Task: estimate the r²SCAN result for ScBiAl2O6 [R32].
Answer: hole effective mass m<sub>h</sub>* harmonically averaged over directions 1.268 m0

Q: What does GGA-PBE give for Sr3CaPtO6 [R-3c]?
A: The hole effective mass m<sub>h</sub>* harmonically averaged over directions is 1.701 m0, the Hill-averaged shear modulus G<sub>H</sub> is 54.90 GPa, the polycrystalline Young's modulus (Hill) is 139.4 GPa, the stiffness matrix element C11 is 161.5 GPa and the stiffness matrix element C12 is 67.44 GPa.

Q: What does GGA-PBEsol give for Al<sub>2</sub>Ga<sub>2</sub>P<sub>2</sub>AsSb [Cm, monoclinic] (-0.5% isotropic strain within the (100) plane)?
A: The hole effective mass m<sub>h</sub>* harmonically averaged over directions is 0.193 m0, the E(ε) − E(0) is 0.620 meV/atom and the mean in-plane stress (negative in compression) is -0.800 GPa.

Task: estimate the GGA-PBE result for HgZn<sub>4</sub>S<sub>5</sub> [I-4m2, tetragonal].
Answer: hole effective mass m<sub>h</sub>* harmonically averaged over directions 0.335 m0